Computed values

compound; space group; system; functional; remark; result
amorphous Al2O3 surface bearing 7.2 OH groups per nm²; -; "bis(ethylcyclopentadienyl)ruthenium adsorbed on a full inhibitor layer of acetylacetone (enol) (bound by Hacac + OH* → C5H7O2* + H2O; 3.6 per nm²), surface cell area 1.11 nm², p = 10 Pa"; transition-state theory on optB88-vdW//r2SCAN+rVV10; "not checked against measurements; crowded by its periodic images; one patch of a glass that a learned potential made; the slab has a lower form; with estimated vibrations"; log10 θeq of the intact molecule at 250 °C, neglecting reactions -6.0
rutile tin dioxide; -; point defect Fe_Sn, charge 0, spin 2, about D2h symmetry, nucleus: Fe with 6 O at 1.91 to 2.06 Å, part of the defect and with the most spin; DD-PBE0 on HSE06 geometries; -; N↑ − N↓ in the atom's Voronoi cell 3.744 electrons
NO adsorbed on Rh(211); -; -; detailed balance with unit sticking on RPBE//rev-vdW-DF2; the same calculation in rev-vdW-DF2 missed its lab check on binding energies; "common logarithm of the desorption rate coefficient k_des in s⁻¹ at 200 °C -8.3; common logarithm of the desorption rate coefficient k_des in s⁻¹ at 300 °C -4.0; common logarithm of the desorption rate coefficient k_des in s⁻¹ at 400 °C -1.1"
the gas-phase ligand exchange Ti(CH3)Cl3 + SiH2Cl2 → TiCl4 + SiH2ClCH3; -; -; PW6B95-D3(BJ)//ωB97X-D3(BJ); not checked against measurements; enthalpy change from reactants to products at 298 K -69.2 kJ/mol
amorphous Ga-Zn oxide (Ga:Zn = 1:1); -; "O atom (bonded to 1 Ga and 3 Zn; to 1 Ga and 2 Zn without the defect; 3.92 Å from the defect) at interstitial H (charge -1; as a hydroxyl; nearest metals Zn at 2.5 Å, Ga at 2.6 Å, Zn at 2.6 Å, Zn at 2.6 Å and Zn at 2.6 Å)"; r²SCAN; "not checked against measurements; a learned potential made the glass; it may ionize in a larger cell; metals trap two of the electrons, and in HSE06 such forms are almost never as stable as charge +1; includes a lasting rearrangement of the glass; without the cell's charged background, about 0.2 eV higher per unit of positive charge; with the core hole its sign may differ"; "initial-state O 1s core-level binding energy shift relative to the O average in the defect-free film -0.33 eV; change in the atom's initial-state O 1s binding energy on introducing the defect -0.26 eV"
gas-phase reaction TaCl4(NHiPr) → TaCl4(NH2) + propene; -; -; ωB97M-V//PBE0-D3(BJ); not checked against measurements; "reaction enthalpy change, ΔH_rxn (298 K) 74.3 kJ/mol; ΔrG (298 K, 1 bar) 24 kJ/mol; ΔrG (500 K, 1 bar) -12 kJ/mol; ΔrG (700 K, 1 bar) -49 kJ/mol"
Ru2Si; Pnma; interstitial Si, Si-Ru dumbbell on Ru's site, oriented about ⟨001⟩; RPBE + dilute-defect thermodynamics; not checked against measurements; "Arrhenius formation energy at 300 °C at exact stoichiometry 2.81 eV; effective formation energy at 300 °C with 0.2 at.% excess Ru 3.48 eV; effective formation energy at 300 °C with 0.2 at.% excess Si 2.14 eV"
clean Pt(111) surface; -; one impact of a neutral 6.8 eV Xe atom, incidence angle 30° from the surface normal, impact parameters 0.85 and 1.93 Å to two top-layer Pt atoms, slab at 0 K, at peak force on the projectile; r2SCAN+rVV10 on r2SCAN geometries; "not checked against measurements; one trajectory, not a mean"; potential energy referenced to the undisturbed surface and a distant projectile 3.53 eV
gas-phase ligand exchange between MoO2Br2 and AlH3 to form MoH(O)2Br and AlH2Br; -; -; PW6B95-D3(BJ)//ωB97X-D3(BJ); not checked against measurements; enthalpy change from reactants to products at 298 K -25.0 kJ/mol
gas-phase ligand exchange Pt(acac)2 + AlH(CH3)2 → PtH(acac) + Al(acac)(CH3)2; -; acac: acetylacetonate; ωB97X-D3(BJ); -; "entropy of the singlet transition state relative to the separated reactants at 298 K and 1 bar -171.2 J/(mol K); zero-point energy correction to the activation enthalpy from separated reactants (singlet pathway) 2.7 kJ/mol"
C11b MoSi2(110)/O/C11b MoSi2(110) junction with 7.1 O atoms/nm²; -; bottom-up layer sequence, 0° between close-packed rows; r2SCAN + Landauer transport; "this method missed its lab check on sharp joins of pure metals; an idealized interface; sensitive to the cell, as the crystal has few channels; a lower structure may exist"; "AR 16.6 fΩ m²; mean electron reflection probability 65.3 %; G/A (Landauer) 0.03925 ×10¹⁵ S/m²"
La on W's site in free-standing monolayer 2H-WS2; -; -; HSE; not checked against measurements; formation energy when neutral (from double-hcp La and bcc W) 2.74 eV
elementary step CH2CH* → CH2C* + H* on β-Mo2N(001) (Mo/N termination); -; -; r2SCAN+rVV10//rev-vdW-DF2; the same calculation in rev-vdW-DF2 missed its lab check; energy barrier for the surface reaction from the adsorbed initial state 0.08 eV
rutile-type TiO2 with 2 substitutional Al on the Ti sublattice and 1 vacancy on the O sublattice per 8-formula-unit cell; -; lowest arrangement found, (110) film strained 50% of the way to the lattice of IrO2, space group Cm, the ideal rutile cell's axes a ≤ b, single domain at 0 K and fixed strain; GGA-PBEsol; "the same calculation in r2SCAN+rVV10 missed its lab check; the cell is polar, so this may be a frozen ferroelectric's response; undoped rutile TiO2 comes out much too soft"; "out-of-plane dielectric constant between fields of ±1 MV/cm 31.3; electric-field-induced polarisation at 1 MV/cm along the stiffer of the two film-normal directions 2.57 μC/cm²; out-of-plane energy storage density at 1 MV/cm (stiffer polarity) 1.27 J/cm³"
bare Co(0001); -; ordered monolayer of the phosphonic acid C4H11O3P (R-PO(OH)2 → RPO3* + H2, R = butyl), 3.17 molecules per nm², 1 per cell; r2SCAN+rVV10 on rev-vdW-DF2 geometries; not checked against measurements; "reaction energy per molecule relative to the uncoated surface and gas-phase molecules (negative = favorable) -1.87 eV; work function Φ of the uncoated substrate 5.14 eV"
single Cl adatom per surface supercell on the Al-terminated (100) face of CsCl-structured RuAl; -; slab supercell with a 142 Å² surface area per side; r²SCAN; -; avg. Al-Cl bond length, deposit–substrate 2.21 Å
Mn impurity at the Σ9 (221)[1-10] symmetric tilt grain boundary in face-centered cubic Ir; -; solute swapped for an Ir atom 3.7 Å from the plane of the boundary, one per 0.89 nm² of boundary area; r²SCAN; this method missed its lab check; E_seg relative to a substitutional site in bulk Ir (negative if bound) -0.15 eV
borophosphosilicate glass with three B and two P to 14 Si (modelled as Si28B6P4O75); -; one Xe atom, at one cell's bottleneck, in a ring of 5 Si, 2 P and 7 O atoms, centred 0.87 Å from the nearest atom of the undisturbed glass, closest contact Xe to O 2.87 Å, at the transition state; r2SCAN+rVV10; "the glass is a bond-switching model; bonds of the glass change; counted from a lower form of the glass"; "atoms-in-molecules (AIM) charge on xenon 0.06 e; displacement of the most displaced atom of the amorphous host 2.47 Å; glass deformation energy E_def 0.78 eV"
solid Ir(C7H5O2)(CO)2 (C7H5O2 has SMILES O=c1cccccc1[O-]); -; molecular crystal, P21/c symmetry, primitive-cell Z = 4, hypothetical structure with the Rh analogue as template; rev-vdW-DF2; -; "mass density 2.890 g/cm³; unit-cell length along the unique axis 21.727 Å"
hydroxylated monoclinic HfO2(-111), with 2.3 terminal OH and 2.3 bridging OH per nm²; -; "Hf atom (in Cl2Hf; bonded to 2 Cl, and to 2 O of the surface) of the adsorbed product of the step O-H* + O-HfCl3* → (O)2HfCl2* + HCl (earlier: HfCl4 binds at O-H and loses Cl as HCl), coverage 0.76 per nm²"; r2SCAN on r2SCAN+rVV10 geometries; the product may have lower forms; "Bader charge on Hf in the ground state 2.41 e; Hf Bader charge (core-hole state, incl. hole charge) 2.50 e; adsorbate's uptake of Bader electrons in response to core ionisation (overstates the charge transfer) 0.52"
Si(100)-(2×1), with one H on each dimer atom; -; gain peak (mostly the C-H stretch of CH3 bonded to N) in the infrared difference spectrum (after less before, reacting groups only, field normal to the surface, 20 cm-1 line width) of the step Si-H* + Hf(NEtMe)4 → Si-NEtMe* + HfH(NEtMe)3, 1.2 nm² cell; r2SCAN+rVV10; the product may have lower forms; harmonic frequency 3030 cm^-1
Ge-alloyed polar Pca2₁ ZrO2 with Ge on 6.25% of cation sites; -; uniform switching with polar-spacer interchange, (001) film, ε_biax = -2%, one quasirandom Zr30Ge2O64 cell; GGA-PBEsol; "the same calculation in r2SCAN+rVV10 missed its lab check; real films switch at far lower fields"; "forward intrinsic coercive field (maximum-slope estimate from the switching path) 6.7 MV/cm; intrinsic coercive field from max. dE/dP along the path, backward switching 6.7 MV/cm"
*SiBr4 → *SiBr3 + *Br on TaSi2(10-12) (Si-terminated); -; -; RPBE//rev-vdW-DF2; not checked against measurements; energy of reaction with all species adsorbed separately -0.83 eV
Al(CH3CH(CH2)CH3)2Cp(ads) on aluminum/cobalt-terminated CoAl(110); -; -; rev-vdW-DF2; -; "change in zero-point energy upon adsorption -0.09 eV; q_Bader(ads) -0.82 e; ΔWF on adsorption, 1.6 nm² per adsorbate -0.63 eV; largest harmonic frequency of the adsorbed species 3060 cm^-1"